{"compound": "Y4Pd3Cu", "space_group": "Pmm2", "method": "r²SCAN", "EFG tensor eigenvalue Vzz for Cu [×10²¹ V/m²]": -3.99, "EFG asymmetry parameter η at the Cu site": 0.37, "size of the Cu NMR quadrupolar coupling CQ [MHz]": 21.2, "highest nuclear quadrupole resonance frequency of copper [MHz]": 10.8}
{"compound": "LaOs2", "space_group": "P63/mmc", "method": "r²SCAN", "EFG tensor eigenvalue Vzz for La [×10²¹ V/m²]": -5.40, "EFG asymmetry parameter η at the La site": 0.00, "size of the La NMR quadrupolar coupling CQ [MHz]": 26.9, "highest nuclear quadrupole resonance frequency of lanthanum [MHz]": 5.77}
{"compound": "C14H12N4O2S", "space_group": "P-1, no. 2", "method": "r²SCAN+rVV10", "EFG tensor eigenvalue Vzz for S [×10²¹ V/m²]": 16.1, "EFG asymmetry parameter η at the S site": 0.51, "size of the S NMR quadrupolar coupling CQ [MHz]": 27.0, "highest nuclear quadrupole resonance frequency of sulfur [MHz]": 14.1}
{"compound": "C10H8CoN2O6V2", "space_group": "P-1, no. 2", "method": "r²SCAN+rVV10", "EFG tensor eigenvalue Vzz for Co [×10²¹ V/m²]": -14.5, "EFG asymmetry parameter η at the Co site": 0.18, "size of the Co NMR quadrupolar coupling CQ [MHz]": 147, "highest nuclear quadrupole resonance frequency of cobalt [MHz]": 31.4}
{"compound": "Ba6As2PO", "space_group": "P2_1/c, no. 14", "method": "r²SCAN+rVV10", "EFG tensor eigenvalue Vzz for As [×10²¹ V/m²]": -3.14, "EFG asymmetry parameter η at the As site": 0.77, "size of the As NMR quadrupolar coupling CQ [MHz]": 23.6, "highest nuclear quadrupole resonance frequency of arsenic [MHz]": 12.9, "EFG tensor eigenvalue Vzz for P [×10²¹ V/m²]": 2.05, "EFG asymmetry parameter η at the P site": 0.49}
{"compound": "BaNb2F11", "space_group": "Ibam, no. 72", "method": "r²SCAN", "EFG tensor eigenvalue Vzz for Ba [×10²¹ V/m²]": 4.45, "EFG asymmetry parameter η at the Ba site": 0.97, "size of the Ba NMR quadrupolar coupling CQ [MHz]": 25.4, "highest nuclear quadrupole resonance frequency of barium [MHz]": 14.5, "EFG tensor eigenvalue Vzz for Nb [×10²¹ V/m²]": -9.93, "EFG asymmetry parameter η at the Nb site": 0.88}
{"compound": "Hf2CuGe", "space_group": "P2_1/m, no. 11", "method": "r²SCAN", "EFG tensor eigenvalue Vzz for Cu [×10²¹ V/m²]": 1.50, "EFG asymmetry parameter η at the Cu site": 0.88, "size of the Cu NMR quadrupolar coupling CQ [MHz]": 7.95, "highest nuclear quadrupole resonance frequency of copper [MHz]": 4.46, "EFG tensor eigenvalue Vzz for Ge [×10²¹ V/m²]": -0.78, "EFG asymmetry parameter η at the Ge site": 0.94}
{"compound": "Ba4ZrSe6", "space_group": "R-3c", "method": "r²SCAN+rVV10", "EFG tensor eigenvalue Vzz for Zr [×10²¹ V/m²]": -0.74, "EFG asymmetry parameter η at the Zr site": 0.00, "size of the Zr NMR quadrupolar coupling CQ [MHz]": 3.13, "highest nuclear quadrupole resonance frequency of zirconium [MHz]": 0.939, "EFG tensor eigenvalue Vzz for Se [×10²¹ V/m²]": 3.73, "EFG asymmetry parameter η at the Se site": 0.90}